Crystal; Symmetry; Case; Functional; Remark; Result
α-BeO; -; sheared by +5.4% between the [11-20] and [0001] axes; PET-OMAD-S (machine-learned potential); -; "energy relative to the unstrained cell 7.954 meV/atom; shear stress 6.956 GPa"
chalcopyrite CuGaSe2; -; +0.8% strain applied along the [100] axis; r2SCAN+D3(BJ)-ATM; -; "energy relative to the unstrained cell 0.240 meV/atom; uniaxial stress, positive in tension 0.449 GPa"
Si1 W1; No. 129; +2% strain applied along the [100] axis; PET-OMAD-S (machine-learned potential); -; "energy relative to the unstrained cell 3.489 meV/atom; uniaxial stress, positive in tension 4.049 GPa"
wurtzite BeSe; -; biaxially strained by -1.5% in the (11-20) plane; WC; -; "energy relative to the unstrained cell 4.636 meV/atom; mean in-plane stress, positive in tension -2.755 GPa"
Pb4SnS4Se; R-3m; +2% biaxial strain in the (0001) plane, other dimensions held; GAM; -; "energy relative to the unstrained cell 6.819 meV/atom; mean in-plane stress, positive in tension 1.885 GPa"
Pt1 Te5; No. 10; sheared by +2.25% between the [010] and [100] axes; PET-OMat-S (machine-learned potential); -; "energy relative to the unstrained cell 1.327 meV/atom; shear stress 0.632 GPa"
Co1 Pt8; No. 139; biaxially strained by +1.5% in the (001) plane; MEAM (force field); -; "energy relative to the unstrained cell 4.503 meV/atom; mean in-plane stress, positive in tension 3.132 GPa"
Hg1 S1 Se4 Zn4; No. 160; biaxially strained by +1% in the (10-10) plane; MACE-MPA-0 (machine-learned potential); -; "energy relative to the unstrained cell 1.443 meV/atom; mean in-plane stress, positive in tension 0.945 GPa"
In1 N2 Sc1; No. 156; uniaxial ε_[1-100] = -4.5%, ε⊥ = 0; PET-OMat-S (machine-learned potential); -; "energy relative to the unstrained cell 21.08 meV/atom; uniaxial stress, positive in tension -9.928 GPa"
Al2 In2 N1 P3; No. 25; +3% strain applied along the [010] axis; PET-OMAD-S (machine-learned potential); -; "energy relative to the unstrained cell 6.709 meV/atom; uniaxial stress, positive in tension 3.492 GPa"
Hf1 La1 Nb1 O6; No. 163; biaxially strained by +0.5% in the (0001) plane; PBEsol; -; "energy relative to the unstrained cell 0.633 meV/atom; mean in-plane stress, positive in tension 1.429 GPa"
Ga1 In1 N2; No. 122; (001) plane strained biaxially by +1%, remaining dimensions unchanged; CHGNet 0.3.0 (machine-learned potential); -; "energy relative to the unstrained cell 2.441 meV/atom; mean in-plane stress, positive in tension 2.778 GPa"
Mg1 O2 Zn1; No. 129; +3% strain applied along the [100] axis; r2SCAN; -; "energy relative to the unstrained cell 6.633 meV/atom; uniaxial stress, positive in tension 7.401 GPa"
Pb5SnS4Se2; P-3m1; +1.2% biaxial strain in the (11-20) plane; SevenNet-l3i5 (machine-learned potential); -; "energy relative to the unstrained cell 2.022 meV/atom; mean in-plane stress, positive in tension 0.962 GPa"
Al1 As2 In5 P4; No. 156; (0001) plane strained biaxially by +2.4%, remaining dimensions unchanged; PBEsol; -; "energy relative to the unstrained cell 13.66 meV/atom; mean in-plane stress, positive in tension 3.407 GPa"
As2 Ba1 Cu1 Sr1; No. 36; sheared by +1.5% between the [001] and [010] axes; PET-MAD-S 1.6 (machine-learned potential); doubtful: it relaxed to a cell whose proportions differ from the given one's by over 8%; "energy relative to the unstrained cell 0.469 meV/atom; shear stress 0.270 GPa"
Ag3 F7 Ti1; No. 160; -2% strain applied along the [11-20] axis; r2SCAN+rVV10; -; "energy relative to the unstrained cell 0.933 meV/atom; uniaxial stress, positive in tension -1.191 GPa"
wurtzite ZnO; No. 186; +2% strain applied along the [11-20] axis; PET-OMat-S (machine-learned potential); -; "energy relative to the unstrained cell 1.852 meV/atom; uniaxial stress, positive in tension 2.376 GPa"
wurtzite InSb; P63mc; +1.5% uniaxial strain along [0001]; PBEsol; -; "energy relative to the unstrained cell 1.797 meV/atom; uniaxial stress, positive in tension 1.109 GPa"
Ge1 Si3; No. 187; biaxially strained by -1% in the (0001) plane; GFN1-xTB (tight binding); -; "energy relative to the unstrained cell 2.556 meV/atom; mean in-plane stress, positive in tension -1.830 GPa"
As1 Ga3 In1 N1 P2; No. 25; biaxially strained by -1.5% in the (001) plane; MACE-MPA-0 (machine-learned potential); -; "energy relative to the unstrained cell 2.833 meV/atom; mean in-plane stress, positive in tension -1.509 GPa"
Sn2GeSi2; R-3m; +1.6% biaxial strain in the (0001) plane; GFN1-xTB (tight binding); -; "energy relative to the unstrained cell 3.740 meV/atom; mean in-plane stress, positive in tension 1.454 GPa"
O9 Sn1 Sr3 Ti2; No. 164; -2.4% strain applied along the [11-20] axis; SevenNet-l3i5 (machine-learned potential); -; "energy relative to the unstrained cell 5.440 meV/atom; uniaxial stress, positive in tension -5.698 GPa"
cubic perovskite RbMgCl3; -; biaxially strained by +0.5% in the (110) plane; r2SCAN; -; "energy relative to the unstrained cell 0.286 meV/atom; mean in-plane stress, positive in tension 0.360 GPa"